{"formula": "Ga3SiSr4", "sg": "No. 25", "xc": "DFT (PBEsol)", "average volume per atom [Å³ per atom]": 30}
{"formula": "Ga7In2", "sg": "No. 162", "xc": "PBEsol+D3(BJ)", "remark": "doubtful: it includes the strain energy of another functional's geometry", "formation energy [eV per atom]": 0.0}
{"formula": "LiN3 (lithium azide)", "sg": "No. 166", "case": "+1.12% shear strain between [0001] and [1-100]", "xc": "DFT-LDA", "strain energy Es [meV per atom]": -0.115, "τ_shear [GPa]": -0.321}
{"formula": "Al4Co5Ge", "sg": "No. 123", "xc": "PET-OMat-S (machine-learned potential)", "average volume per atom [Å³ per atom]": 12}
{"formula": "VMnAl2", "sg": "P4/mmm", "xc": "HSE06 hybrid DFT", "net spin moment [μB/atom]": 0.9}
{"formula": "Pb5STe4", "sg": "No. 166", "case": "+2.25% biaxial strain in the (11-20) plane", "xc": "DFT (PBEsol)", "electron effective mass [m_e]": 0.13}
{"formula": "AgAsSr", "sg": "No. 109", "xc": "DFT (PBEsol)", "formation energy [eV per atom]": -0.7}
{"formula": "Co4PtCu", "sg": "P-6", "xc": "DFT (PBEsol)", "net spin moment [μB/atom]": 1.2}
{"formula": "F6NiPt", "sg": "No. 148", "measured": "saturation moment per atom = 0.136 μB (LiSbF6 type, 4.2 K, magnetization vs 1/H)", "xc": "PBEsol+U", "net spin moment [μB/atom]": 0.2}
{"formula": "Ca2HP", "sg": "No. 129", "xc": "HSE06 hybrid DFT", "elastic tensor component C33 [GPa]": 156.3, "elastic tensor component C44 [GPa]": 32.10, "Poisson's ratio (Hill)": 0.215, "polycrystalline P-wave velocity [km s⁻¹]": 6.554, "speed of sound (shear waves, polycrystal) [km s⁻¹]": 3.949, "elastic-constant Debye temperature TD [K]": 487.2}
{"formula": "GaO6Y3", "sg": "No. 36", "case": "+2% biaxial strain in the (001) plane", "xc": "DFT (PBEsol)", "strain energy Es [meV per atom]": 8.254, "mean in-plane stress σ∥ (positive = tensile) [GPa]": 5.112}
{"formula": "C3Ta3W", "sg": "No. 160", "xc": "MACE-MPA-0 (machine-learned potential)", "bulk elastic modulus [GPa]": 297}
{"formula": "HgVF5", "sg": "C2/c", "xc": "r2SCAN meta-GGA", "net spin moment [μB/atom]": 0.0}
{"formula": "Ba2GeO6Ta", "sg": "No. 123", "xc": "LAK", "density of states N(E) averaged over approximately EF ± 0.2 eV [states/eV per atom]": 0.074}
{"formula": "La2NiSb", "sg": "No. 62", "xc": "DFT (PBEsol)", "remark": "without LO-TO splitting", "highest optical phonon frequency at Γ [cm⁻¹]": 182}
{"formula": "FeCo2Pt", "sg": "P4/mmm", "xc": "DFT (PBEsol)", "average volume per atom [Å³ per atom]": 12}
{"formula": "Au2F12Mg", "sg": "No. 115", "case": "at 1 GPa", "xc": "r2SCAN+D3(BJ)", "calculated smallest direct gap [eV]": 1.717}
{"formula": "HRhS2", "sg": "No. 31", "case": "-0.8% biaxial strain in the (010) plane", "xc": "PET-MAD-S 1.6+D3(BJ) (machine-learned potential)", "average volume per atom [Å³ per atom]": 16}
{"formula": "Au2KP", "sg": "No. 122", "case": "-0.75% biaxial strain in the (001) plane", "xc": "HSE06 hybrid DFT", "remark": "doubtful", "calculated smallest direct gap [eV]": 1.362, "orientationally averaged effective hole mass (harmonic average) [m_e]": 0.305, "strain energy Es [meV per atom]": 0.237, "mean in-plane stress σ∥ (positive = tensile) [GPa]": -0.154}
{"formula": "CoCuIr4Ru2", "sg": "No. 21", "xc": "DFT-LDA", "net spin moment [μB/atom]": 0.0}
{"formula": "AuZnAs", "sg": "P-43m", "xc": "AM05", "remark": "doubtful", "density of states N(E) averaged over approximately EF ± 0.4 eV [states/eV per atom]": 0.430}
{"formula": "BiK4Na2P", "sg": "No. 187", "case": "on the lattice of K4Na2AsBi", "xc": "DFT (PBEsol)", "mean nearest-neighbour distance [Å]": 3.287, "mean bond length between the P site and its 11 nearest neighbours [Å]": 3.452}
{"formula": "Ni2Ag2In5Bi", "sg": "P3m1", "xc": "r2SCAN+rVV10", "density of states N(E) averaged over approximately EF ± 0.2 eV [states/eV per atom]": 0.453}
{"formula": "Cl5FK2Tc", "sg": "No. 107", "xc": "DFT (PBEsol)", "formation energy [eV per atom]": -1.5}